We ran PBEsol on HSE06 geometries on a defect pair of Mg substituting for Hf and Ta substituting for Hf in ferroelectric orthorhombic HfO$_2$ (charge -2, spin 1/2, about C1 symmetry, nucleus: Hf with 7 O at 2.05 to 2.25 Å, 3.56 Å from the atom with the most spin) (remark: hardly checked against measurements for such a metal; the electron may be partly the host's own; the isotropic part lacks core polarization) and found that its isotropic hyperfine coupling constant of ¹⁷⁷Hf is 7.52 MHz and its dipolar ¹⁷⁷Hf hyperfine coupling constant T (A∥ = a$_{iso}$ + 2T) is -0.26 MHz.

We ran r2SCAN on HSE06 geometries on Au substituting for Hf in HfZrO$_4$ (Pc, no. 7) (polar orthorhombic phase, Hf and Zr in alternate (001) planes, charge -2, spin 1/2, about C1 symmetry, nucleus: Hf with 7 O at 2.05 to 2.26 Å, 3.68 Å from the atom with the most spin) (remark: hardly checked against measurements for such a metal; the isotropic part lacks core polarization) and found that its isotropic hyperfine coupling constant of ¹⁷⁷Hf is 1.48 MHz and its dipolar ¹⁷⁷Hf hyperfine coupling constant T (A∥ = a$_{iso}$ + 2T) is 0.56 MHz.

When a defect pair of Al substituting for Si and Ti substituting for Hf in zircon-type HfSiO$_4$ (charge 0, spin 1/2, about Cs symmetry, nucleus: Hf with 8 O at 2.10 to 2.41 Å, 2.41 Å from the atom with the most spin) is calculated with PBEsol on HSE06 geometries (remark: the isotropic part lacks core polarization), the isotropic hyperfine coupling constant of ¹⁷⁷Hf is -6.96 MHz and the dipolar ¹⁷⁷Hf hyperfine coupling constant T (A∥ = a$_{iso}$ + 2T) is -0.32 MHz.